r²SCAN+rVV10 run on Sn_6 on bare Ge(100)-p(2×2) with tilted (buckled) dimers, unreacted with the surface (remark: this method missed its lab check; may include a change of the surface itself; a larger cell may hold a lower, longer shape; rests on an intact structure that is metastable against reacting with the surface; the flat form isn't level) finished: energy of the heaped or upright form less the flat-lying form = 0.43 eV
r²SCAN+rVV10 run on amorphous HfO2 with 6.7 F/nm², ligand transfer F* + BBr3 → Br* + BFBr2, which hands Br to a top Hf atom (originally bonded to 5 F and 1 O), 1.19 nm² cell (remark: this method missed its lab check on barriers; a more strongly bound state lies off this path; no saddle was found; one patch of a glass that a learned potential made; the surface is metastable, as it has a lower form) finished: overall barrier (largest rise from any state to a later one, desorption included) = 0.87 eV
RPBE on r²SCAN geometries run on hafnium monocarbide (HfC) (Fm-3m, no. 225), vacancy-mediated yttrium diffusion, on Hf's site, paired with a vacancy of Hf (remark: not checked against measurements) finished: solute-vacancy binding energy (positive if they attract) = 0.74 eV
PBE0-D3(BJ)/SMD//B3LYP-D4 run on aqueous acid (H3O⁺) hydrolysis of the Si-H bond in SiH2(GeH3)-H as a cluster model of SiGe, 3 further explicit waters, etchant at 1 mol/L, direct path with no adduct (remark: this method missed its lab check; probably too high, as the hydronium must stay beside the bond) finished: Gibbs energy barrier at 25 °C (largest rise from the reactants or any minimum reached first) = 126.0 kJ/mol, log10 of the Eyring rate per bond in s⁻¹ (25 °C, 1 mol/L of etchant) = -9.3
r²SCAN+rVV10 run on an SnS-type monolayer of PbGeSSe (Ge and S above, Pb and Se below), second-lowest form kept from a search in a 2×2 cell, on the polar form's lattice, space group Cmm2 (remark: not checked against measurements; only roughly relaxed, and may have returned to the polar or another known form) finished: energy relative to the polar form = -3.00 meV per 4-atom cell, magnitude of the electrostatic potential step across it = 1.27 V, thickness between its outer atomic planes = 2.81 Å
PBEsol on HSE06 geometries run on wurtzite ZnO (P63mc), Bi on Zn's site, charge +2, spin 1/2, about C3v symmetry, nucleus: O with 4 Zn at 1.98 to 2.07 Å, 3.16 Å from the atom with the most spin (remark: another electronic state than HSE06's; not a gapped ground state in this method) finished: isotropic ¹⁷O hyperfine coupling a = -2.06 MHz, axial ¹⁷O hyperfine coupling b (A∥ = a + 2b) = -1.03 MHz, quadrupole coupling eQVzz/h of ¹⁷O = 0.37 MHz, net spin on the atom (in its Voronoi cell) = 0.012 electrons
DFT (r2SCAN) run on amorphous oxide with a metal composition of In:Ga:Zn = 2:1:1, Zn atom (bonded to 5 O; 3.22 Å from the defect) at interstitial H (charge -1; as a hydroxyl; nearest metals Ga at 2.2 Å, Zn at 2.3 Å, In at 2.4 Å, In at 3.0 Å and In at 3.0 Å) (remark: not checked against measurements; a learned potential made the glass; it may ionize in a larger cell; metals trap two of the electrons, and in HSE06 such forms are almost never as stable as charge +1; without the cell's charged background, about 0.2 eV higher per unit of positive charge; with the core hole its sign may differ) finished: initial-state Zn 1s binding-energy shift (relative to its element's mean in the defect-free film) = -0.32 eV, initial-state Zn 1s binding-energy shift (relative to the same atom without the defect) = 0.09 eV
DFT (r2SCAN) run on scandium trialuminide (Al3Sc) (Pm-3m, no. 221), L12 structure, in compression along [111], other stresses relaxed finished: stiffness of the softest long-wavelength acoustic wave (at 12% compressive strain) = 44.5 GPa
r²SCAN+rVV10 run on sp²-bonded amorphous phase of BN, reaction B-N + H2 → B-H + H-N of one molecule with one B-N bond, at one 1.51 Å bond picked for a low transition state and for a low product, with the attacked B bonded to 3 N, and the leaving N to 3 B at angles of 105° and 135° to the bond (remark: the glass is a bond-switching model) finished: zero-point correction to the transition-state energy (relative to the free gas and the empty glass) = 0.16 eV
r²SCAN+rVV10 run on single hydrogen atom on the (100) face of gold (remark: this method missed its lab check on barriers) finished: hopping diffusion barrier in the easiest direction = 0.251 eV
DFT (r2SCAN) run on pentatitanium trisilicide (Ti5Si3) (P63/mcm, no. 193), cadmium replacing titanium, the lowest of the inequivalent sites, rich limits set by the pure elements or spontaneous vacancies, ignoring other compounds (remark: not checked against measurements) finished: solution energy (Ti-rich, Cd from bulk Cd) = 2.01 eV, solution energy (Si-rich, Cd from bulk Cd) = 0.71 eV
RPBE on r²SCAN geometries run on hafnium diboride (HfB2) (P6/mmm, no. 191), silicon replacing hafnium, rich limits set by the pure elements or spontaneous vacancies, ignoring other compounds (remark: not checked against measurements; may not be converged with the cell's size) finished: solution energy (Hf-rich, Si from bulk Si) = 5.91 eV, solution energy (B-rich, Si from bulk Si) = 2.98 eV